Computed values

| crystal | space group | system | method | average outward breathing displacement of the defect's nearest neighbours [Å] | maximum host-atom displacement [Å] |
|---|---|---|---|---|---|
| As1 In4 N3 | P-43m, #215 | neutral arsenic vacancy, 32-atom cell | GGA-PBE | -0.254 | 0.254 |
| WMoS4 | P-6m2 | neutral S vacancy (next to 3 Mo), under +2.25% of biaxial strain in the (0001) plane, 24-atom cell | PBE+D3(BJ) | -0.016 | 0.048 |
| AuCuAl4 | Cccm | neutral Al-on-Cu antisite, 36-atom cell | GGA-PBEsol | 0.079 | 0.124 |
| ordered In0.5Ga0.5As | P3m1, #156 | neutral indium vacancy (site 1 of 3), 48-atom cell | r²SCAN | -0.254 | 0.352 |
| Ru2GeSi | P21 | neutral Si vacancy, 32-atom cell | GGA-PBE | -0.035 | 0.135 |
| WVS4 | P-6m2 | neutral S vacancy (next to 3 W), 24-atom cell | PBE+D3(BJ) | -0.035 | 0.047 |
| Ga5AlN6 (gallium aluminum nitride) | Cm, #8 | neutral aluminum antisite on the gallium site (site 1 of 5), 24-atom cell | GGA-PBE | -0.050 | 0.054 |
| NiPS3 | C2/m | neutral S-on-P antisite, 30-atom cell | PBE+D3(BJ) | 0.098 | 0.350 |